Formula	Case	Theory	Remark	Thermodynamic charge transition level ε(+1/-1) referenced to the Si$_{0.5}$Ge$_{0.5}$ valence band maximum [eV]
N added to a regular Si-Si bond near the interface of SiO$_2$ on Si-strained Si$_{0.5}$Ge$_{0.5}$(001)	1.6 Å into the Si0.5Ge0.5 from interface 1	HISS	one site in one model; the defect moves or rebonds away from this site; its rebonding leaves an atom further out short of a bond; the same calculation in HSE06 missed its lab check	0.71